Calculated properties

compound, case, functional, remark, ¹⁷O quadrupolar coupling constant C_Q [MHz], η (EFG)
InGaZnO4 quenched into the amorphous state at 3 K ps⁻¹, "O atom (bonded to 2 In and 2 Zn at 2.04 to 2.19 Å), quenched structure 7, no defects", DFT (r2SCAN), such values missed their lab check; a learned potential made the glass, 1.27, 0.60